{"formula": "YOF", "sg": "Pnma", "case": "O on F's site", "xc": "r2SCAN with HSE06 band edges", "(−1/0) charge transition level above the VBM [eV]": 1.31, "(−1/0) charge transition level below the CBM [eV]": 5.35}
{"formula": "rhombohedral Sr2CaB2O6", "sg": "No. 166", "case": "point defect N_O", "xc": "DD-RSH-CAM", "remark": "The perfect crystal gains by a distortion that a defect or a carrier set off in another calculation, so it is probably unstable at 0 K, and these numbers are for the undistorted form", "(0/+1) charge transition level above the VBM [eV]": 1.68, "(0/+1) charge transition level below the CBM [eV]": 5.55, "(−1/0) charge transition level above the VBM [eV]": 4.08, "(−1/0) charge transition level below the CBM [eV]": 3.15}
{"formula": "cubic ZnS", "case": "nearest-neighbor Cl_S–Cl_S pair", "xc": "HSE06", "remark": "the host may rearrange around Cl_S–Cl_S(0)", "(0/+2) charge transition level above the VBM [eV]": 2.68, "(0/+2) charge transition level below the CBM [eV]": 0.70}
{"formula": "orthorhombic CoSbS", "sg": "No. 61", "case": "point defect P_S", "xc": "r2SCAN with HSE06 band edges", "(−1/0) charge transition level above the VBM [eV]": 0.01, "(−1/0) charge transition level below the CBM [eV]": 0.99}